Computed values

crystal; symmetry; functional; average DOS within approximately ±0.4 eV of the Fermi level [states/eV per atom]
W; Im-3m; revTPSS; 0.454